Calculated properties

We ran DFT-PBEsol on ordered BeZnSe₀.₅Te₁.₅ [Cm, #8] and found that its bulk modulus B0 is 58 GPa.

We ran PET-OMat-S (machine-learned potential) on Ca3YLu2Ir6 [Cmmm] and found that its bulk modulus B0 is 101 GPa.

We ran DFT-PBEsol on Bi₃Sn [Pmm2, #25] and found that its bulk modulus B0 is 44 GPa.

We ran DFT-PBEsol on PtZrO₄ [I4₁md, #109] and found that its bulk modulus B0 is 228 GPa.

We ran MACE-MPA-0 (machine-learned potential) on CoMnRhTi₃ [I4/mmm, #139] and found that its bulk modulus B0 is 168 GPa.

We ran PET-OMat-S (machine-learned potential) on Al₃AgTi₂ [Cmmm, #65] and found that its bulk modulus B0 is 104 GPa.

We ran DFT-PBEsol on ordered NaSn₀.₅Ge₀.₅Cl₃ [R3, #146] and found that its bulk modulus B0 is 10 GPa.

When InZnCaBa [F-43m, #216] is calculated with PET-OMat-S (machine-learned potential), the bulk modulus B0 is 27 GPa.